Computed values

| compound | space group | method | result |
|---|---|---|---|
| C15H12O5 | P-1 | r²SCAN+rVV10 | VB1–VB2 splitting 0.05 eV |
| Rb2BaNpSe4 | P2/m | r²SCAN+rVV10 | mean Bader atomic volume of rubidium 30.0 Å3; mean Bader atomic volume of barium 27.7 Å3; mean Bader atomic volume of neptunium 21.4 Å3; mean Bader atomic volume of selenium 41.2 Å3 |
| Mg2Ga2Al3 | C2/m | r2SCAN | mean Bader atomic volume of magnesium 6.7 Å3; mean Bader atomic volume of gallium 29.6 Å3; mean Bader atomic volume of aluminum 18.2 Å3 |
| indium iridium selenide (InIrSe3) | R-3 | HSE06 | calculated minimum direct band gap 1.28 eV; calculated band gap with SOC 1.25 eV; calculated direct band gap with SOC 1.27 eV |
| HgAg2I3Br | Cm | r²SCAN+rVV10 shifted to the HSE06 gap | refractive index at 589 nm in a direction 33° from the a axis 2.37; principal refractive index at 589 nm (axis inclined 32° to c) 2.51; b-axis refractive index at 589 nm 2.63 |
| LaMgPtAl intermetallic | C2/m | r2SCAN | elastic stiffness constant C46 8.5 GPa |
| sodium lithium indium telluride (NaLiIn2Te4) | I-4 | r²SCAN+rVV10 | calculated band gap 1.84 eV |
| magnesium hafnium titanium nitride (MgHf2TiN4) | Imma | HSE06 | calculated band gap 0.00 eV |
| Sc3Mg3PdAu2 intermetallic | P-62m | r2SCAN | real part of the dielectric function at 633 nm -8.8; imaginary part of the dielectric constant at a wavelength of 633 nm 13 |
| cerium copper tin sulfide (Ce3CuSnS7) | P63 | r2SCAN | mean atoms-in-molecules (AIM) charge on Ce 1.91 e; mean atoms-in-molecules (AIM) charge on Cu 0.40 e; mean atoms-in-molecules (AIM) charge on Sn 1.59 e; mean atoms-in-molecules (AIM) charge on S -1.10 e |
| FeCo2Pd6 intermetallic | C2/m | r2SCAN | B0 176 GPa |
| CrNb2Se6 | P-1 | r²SCAN+rVV10 | volume scaling exponent of the magnetic moment 0.26; modulus of hydrostatic compression 30.7 GPa |
| barium bismuth fluoride (BaBi2F12) | P-1 | GW (G₀W₀@r²SCAN) | calculated band gap 6.53 eV |
| UTl2Cl4F2 | C2/m | r²SCAN+rVV10 | minimum uranium–fluorine bond distance d_min 2.07 Å; minimum uranium–chlorine bond distance d_min 2.68 Å; minimum thallium–fluorine bond distance d_min 2.88 Å |
| V13Mo2 intermetallic | P-1 | r2SCAN | elastic stiffness constant C24 -9.1 GPa; elastic stiffness constant C25 -17.9 GPa; elastic stiffness constant C26 16.5 GPa; elastic stiffness constant C34 20.5 GPa; elastic stiffness constant C35 -1.2 GPa; elastic stiffness constant C36 -14.6 GPa |
| Eu2AtBr3 | P63mc | r²SCAN+rVV10 | electron effective mass in the ab plane 0.55 m₀; me* along c 1.5 m₀ |
| titanium gold antimonide (Ti5AuSb3) | P63/mcm | r2SCAN | mean atoms-in-molecules (AIM) charge on Ti 1.13 e; mean atoms-in-molecules (AIM) charge on Au -1.22 e; mean atoms-in-molecules (AIM) charge on Sb -1.48 e |
| strontium manganese chloride (Sr2MnCl6) | P21/c | HSE06 | size of the largest magnetic moment inside any manganese atomic sphere 4.45 μ_B |
| C12H18MnO14S2 | P-1 | r²SCAN+U+rVV10 | magnitude of e²qQ/h at the S site 25.6 MHz; max. NQR freq. (S) 12.9 MHz |
| PbRbPS4 | Pnma | r²SCAN+rVV10 | me* along c 0.39 m₀; effective electron mass in the b direction 0.86 m₀ |
| RbK2Ag3P2 | R-3m | r²SCAN+rVV10 | average volume per atom 26.2 Å3/atom |
| yttrium selenide (Y2Se3) | C2/c | r2SCAN | r2SCAN gap without SOC 1.67 eV |
| MnO5P | C2/c | r²SCAN+U shifted to the HSE06 gap | long-wavelength index of refraction 2.14; optical dielectric constant 4.58; refractive index n (λ = 589 nm) 2.31; birefringence in the long-wavelength limit 0.096; birefringence at 589 nm 0.119; photon energy at which the direct absorption coefficient reaches 1 μm⁻¹ 2.28 eV |
| high-temperature hexagonal Al2BaO4 | - | r2SCAN | mean Bader atomic volume of barium 25.6 Å3; mean Bader atomic volume of aluminum 3.5 Å3; mean Bader atomic volume of oxygen 17.7 Å3 |